r²SCAN gives Cl on O's site in ZrO2 [Pca21] (on the 4a site with 3 Zr + 1 O neighbours at a mean 2.23 Å) (remark: this charge state isn't settled) a distance from the Cl atom to its nearest neighbour, Zr (charge -3) of 2.42 Å and a displacement of the Cl atom from the lattice site (charge -3) of 0.26 Å.